DFT results

amorphous In-Ga-Zn oxide (In:Ga:Zn = 5:1:6), Zn atom (bonded to 4 O; 3.22 Å from the defect) at interstitial H (charge -1; as a hydroxyl; nearest metals Zn at 2.4 Å, Ga at 2.5 Å, Zn at 2.6 Å, In at 2.8 Å and In at 3.0 Å)
functional: r2SCAN
remark: not checked against measurements; a learned potential made the glass; it may ionize in a larger cell; metals trap two of the electrons, and in HSE06 such forms are almost never as stable as charge +1; without the cell's charged background, about 0.2 eV higher per unit of positive charge; with the core hole its sign may differ
Zn 1s binding energy shift without final-state effects, relative to the Zn average in the defect-free film: 0.01 eV
defect-induced initial-state shift in the Zn 1s binding energy of the same atom: 0.15 eV

Si(100)-(2×1), with one Cl on each dimer atom, etch step Cl(g) → Cl (on its neighbour Si), with the surface's Ge-Si (the named bond) parted (the first reaction of Cl• near the Ge-Si dimer bond of (*Si)2(*SiCl)GeCl; Ge in place of the reacting Si atom), 1.18 nm² cell
functional: HSE06-D3(BJ)//r2SCAN+rVV10
remark: not checked against measurements; without the halogen atom's spin-orbit coupling
reactant adsorption energy before reaction (negative means binding): -0.29 eV

zinc blende Al0.75Sc0.25N doped with Ti on 12.5% of cation sites, charge-compensated by cation vacancies on 4.17% of cation sites, zero stress, one Al28Sc12Ti6N48 special quasirandom structure (SQS)
functional: PBEsol
remark: not checked against measurements
E − Ewz: 114.3 meV per formula unit

Be-doped tetragonal (P42/nmc) ZrO2 with Be on 3.12% of cation sites and compensating vacancies on 1.56% of O sites, epitaxially strained to the (111) plane of the polar phase at 0% biaxial strain, in its own lowest-energy orientation, single Zr31BeO63 SQS
functional: r2SCAN+rVV10
mass density ρ: 5.957 g/cm3
effective polar-mode frequency: 228 cm^-1